compound  space group  functional  result
ordered LaAs0.25P0.75  Cmmm  r2SCAN+rVV10  imaginary dielectric function ε_2 (interband only) at 3 eV 7.8; imaginary dielectric function ε_2 (interband only) at 5 eV 7.0
Sr2Ag6Zn  P-3m1  r2SCAN  imaginary dielectric function ε_2 (interband only) at 3 eV 3.3; imaginary dielectric function ε_2 (interband only) at 5 eV 3.6
NbRh  P2/m  r2SCAN  imaginary dielectric function ε_2 (interband only) at 3 eV 21; imaginary dielectric function ε_2 (interband only) at 5 eV 13
CrCuGa2  P4/mmm  r2SCAN  imaginary dielectric function ε_2 (interband only) at 3 eV 18; imaginary dielectric function ε_2 (interband only) at 5 eV 9.6
SrPt2GaSi  P4/nmm  r2SCAN  imaginary dielectric function ε_2 (interband only) at 3 eV 5.4; imaginary dielectric function ε_2 (interband only) at 5 eV 5.1
SrYPd2Ga2  P-3m1  r2SCAN  imaginary dielectric function ε_2 (interband only) at 0.5 eV 50; imaginary dielectric function ε_2 (interband only) at 0.75 eV 34; imaginary dielectric function ε_2 (interband only) at 1 eV 21; imaginary dielectric function ε_2 (interband only) at 1.25 eV 17; imaginary dielectric function ε_2 (interband only) at 1.5 eV 14; imaginary dielectric function ε_2 (interband only) at 2 eV 7.5
PdAg2Zn3  Cmmm  r2SCAN  imaginary dielectric function ε_2 (interband only) at 0.5 eV 30; imaginary dielectric function ε_2 (interband only) at 0.75 eV 7.8; imaginary dielectric function ε_2 (interband only) at 1 eV 4.1; imaginary dielectric function ε_2 (interband only) at 1.25 eV 2.7; imaginary dielectric function ε_2 (interband only) at 1.5 eV 1.9; imaginary dielectric function ε_2 (interband only) at 2 eV 0.96
TaVRu2  P4/mmm  r2SCAN  imaginary dielectric function ε_2 (interband only) at 3 eV 32; imaginary dielectric function ε_2 (interband only) at 5 eV 14
NbS  I41md  r2SCAN  imaginary dielectric function ε_2 (interband only) at 0.5 eV 44; imaginary dielectric function ε_2 (interband only) at 0.75 eV 36; imaginary dielectric function ε_2 (interband only) at 1 eV 45; imaginary dielectric function ε_2 (interband only) at 1.25 eV 28; imaginary dielectric function ε_2 (interband only) at 1.5 eV 16; imaginary dielectric function ε_2 (interband only) at 2 eV 16
LaBiS  I4/mmm  r2SCAN+rVV10  imaginary dielectric function ε_2 (interband only) at 3 eV 9.4; imaginary dielectric function ε_2 (interband only) at 5 eV 7.6
Ba2Au3P  Pmm2  r2SCAN  imaginary dielectric function ε_2 (interband only) at 0.5 eV 9.1; imaginary dielectric function ε_2 (interband only) at 0.75 eV 11; imaginary dielectric function ε_2 (interband only) at 1 eV 10; imaginary dielectric function ε_2 (interband only) at 1.25 eV 14; imaginary dielectric function ε_2 (interband only) at 1.5 eV 12; imaginary dielectric function ε_2 (interband only) at 2 eV 8.0
SrCuBiAs  P4/nmm  r2SCAN+rVV10  imaginary dielectric function ε_2 (interband only) at 3 eV 6.4; imaginary dielectric function ε_2 (interband only) at 5 eV 8.6
Ag7Al3  Pmm2  r2SCAN  imaginary dielectric function ε_2 (interband only) at 3 eV 4.8; imaginary dielectric function ε_2 (interband only) at 5 eV 3.6
LuNiGa4  Cmcm  r2SCAN  imaginary dielectric function ε_2 (interband only) at 3 eV 18; imaginary dielectric function ε_2 (interband only) at 5 eV 7.9
La3PdAg3  Imm2  r2SCAN  imaginary dielectric function ε_2 (interband only) at 0.5 eV 68; imaginary dielectric function ε_2 (interband only) at 0.75 eV 49; imaginary dielectric function ε_2 (interband only) at 1 eV 37; imaginary dielectric function ε_2 (interband only) at 1.25 eV 27; imaginary dielectric function ε_2 (interband only) at 1.5 eV 18; imaginary dielectric function ε_2 (interband only) at 2 eV 10
YCuAu  P-6m2  r2SCAN  imaginary dielectric function ε_2 (interband only) at 0.5 eV 73; imaginary dielectric function ε_2 (interband only) at 0.75 eV 59; imaginary dielectric function ε_2 (interband only) at 1 eV 40; imaginary dielectric function ε_2 (interband only) at 1.25 eV 25; imaginary dielectric function ε_2 (interband only) at 1.5 eV 18; imaginary dielectric function ε_2 (interband only) at 2 eV 8.2
SrRhIn2Al2  Pmma  r2SCAN  imaginary dielectric function ε_2 (interband only) at 3 eV 14; imaginary dielectric function ε_2 (interband only) at 5 eV 7.4
Hf3CBi2  Immm  r2SCAN+rVV10  imaginary dielectric function ε_2 (interband only) at 0.5 eV 38; imaginary dielectric function ε_2 (interband only) at 0.75 eV 30; imaginary dielectric function ε_2 (interband only) at 1 eV 17; imaginary dielectric function ε_2 (interband only) at 1.25 eV 12; imaginary dielectric function ε_2 (interband only) at 1.5 eV 10; imaginary dielectric function ε_2 (interband only) at 2 eV 14
Ir2CuGa  Fm-3m  r2SCAN  imaginary dielectric function ε_2 (interband only) at 0.5 eV 43; imaginary dielectric function ε_2 (interband only) at 0.75 eV 43; imaginary dielectric function ε_2 (interband only) at 1 eV 22; imaginary dielectric function ε_2 (interband only) at 1.25 eV 17; imaginary dielectric function ε_2 (interband only) at 1.5 eV 10; imaginary dielectric function ε_2 (interband only) at 2 eV 13
La3Rh2Al4  C2/m  r2SCAN  imaginary dielectric function ε_2 (interband only) at 3 eV 11; imaginary dielectric function ε_2 (interband only) at 5 eV 6.7
Sr2Ag2BiSb  P-6m2  r2SCAN+rVV10  imaginary dielectric function ε_2 (interband only) at 3 eV 13; imaginary dielectric function ε_2 (interband only) at 5 eV 7.0
LaSb3  C2/m  r2SCAN+rVV10  imaginary dielectric function ε_2 (interband only) at 3 eV 16; imaginary dielectric function ε_2 (interband only) at 5 eV 7.8
Sn3BiAs4  Cmmm  r2SCAN+rVV10  imaginary dielectric function ε_2 (interband only) at 3 eV 10; imaginary dielectric function ε_2 (interband only) at 5 eV 1.8
Y4Au3Al  Pmm2  r2SCAN  imaginary dielectric function ε_2 (interband only) at 0.5 eV 66; imaginary dielectric function ε_2 (interband only) at 0.75 eV 41; imaginary dielectric function ε_2 (interband only) at 1 eV 36; imaginary dielectric function ε_2 (interband only) at 1.25 eV 32; imaginary dielectric function ε_2 (interband only) at 1.5 eV 22; imaginary dielectric function ε_2 (interband only) at 2 eV 13